Computed values

crystal & case & functional & remark & result \\
\hline
hydrolysis of the Si–O bond of SiF$_3$-OH in aqueous solution & 3 further explicit waters, in pure water, associative path & LC-ωPBE-D3(BJ)/SMD//B3LYP-D4 & this method missed its lab check & G(reactant complex) − G(separated reactants) at 25 °C 10.7 kJ/mol; Gibbs free energy of the first transition state (Si-O bond formation) relative to the separated reactants at 25 °C 16.9 kJ/mol; free-energy difference at 25 °C (first intermediate, an adduct, minus separated reactants) 3.6 kJ/mol; free energy of intermediate 2 (an adduct) with respect to the isolated reactants at 25 °C 6.6 kJ/mol; ΔG(separated reactants → H-transfer TS3) at 25 °C 4.3 kJ/mol; free energy of adduct intermediate IM3 with respect to the isolated reactants at 25 °C 5.5 kJ/mol \\
aqueous-phase scission of the Si-O linkage by HF$_2$⁻ in the Si(CH$_3$)$_3$-OH cluster representing an organosilicate low-κ dielectric & 3 further explicit waters, etchant at 1 mol/L, direct path with no adduct & PBE0-D3(BJ)/SMD//B3LYP-D4 & this method missed its lab check & G(reactant complex) − G(separated reactants) at 25 °C 19.5 kJ/mol; transition-state free energy relative to infinitely separated reactants at 25 °C (Si–F bond forms as Si–O bond breaks, with H transfer) 85.6 kJ/mol; G$_{rel}$ of the product complex (25 °C, reference: infinitely separated reactants) 22.7 kJ/mol \\